| Formula | Space group | Theory | Remark | Mean Fermi velocity [10⁵ m/s] |
|---|---|---|---|---|
| CoMo | Pm-3m | AM05 | doubtful | 2.842 |
| Ga2SbBi | P4mm | vdW-DF2 | - | 5.555 |